First-principles data

## near-interface V_O(H)_2 defect in the SiO2/4H-SiC(11-20) stack, 0.6 Å into the amorphous SiO2 from interface 1
r2SCAN meta-GGA results
remark: one site in one model; one charge is only metastable; the passivant doesn't stay bonded at the defect; the same calculation in HSE06 missed its lab check
position of the 0/-1 charge transition level relative to the valence-band maximum of 4H-SiC: 3.69 eV
position of the 0/-2 charge transition level relative to the valence-band maximum of 4H-SiC: 3.33 eV